Calculated properties

At the optB88-vdW//rev-vdW-DF2 level, atomic hydrogen adsorbed on the Si-terminated (110) surface of Mo3Si with 11.8 preadsorbed nitrogen atoms per nm² (1.35 nm² of surface per periodic cell) (remark: the same calculation in rev-vdW-DF2 missed its lab check on clean surfaces; the surface itself rearranges; the layer rearranges into a higher form than its reference, and a lower one may exist; the layer has a lower arrangement that the search missed; may include a further rebuilding of the surface) shows a formation energy E_f with respect to gaseous H2 of -1.17 eV and a weakening of adsorption relative to the clean surface (positive if weaker) of -1.15 eV. At the DFT-r2SCAN level, near-interface V_O in a HfO2/SiO2/Si(001) heterostructure (0.9 Å into the amorphous HfO2 from interface 3, the second interface of SiO2 with HfO2, at a site bonded to 2 Hf + 1 Si, Fermi level at the VBM of Si, against O2 molecules) (remark: one site in one model; not checked against measurements) shows a formation energy, charge state +1 of 6.71 eV and a formation energy, charge state 0 of 6.22 eV.